DFT results

r2SCAN+rVV10 gives AlCl3 adsorbate on the clean (0001) surface of titanium (coverage 0.84 per nm², intact) (remark: may include a change of the slab's magnetic state; the slab's magnetism is unchecked; the slab's magnetism is probably much exaggerated; at best metastable, as a reacted form is lower in r2SCAN+rVV10) a work function change on adsorption of 0.30 eV and a magnitude of the adsorbate's Hirshfeld spin moment of 0.17 μB.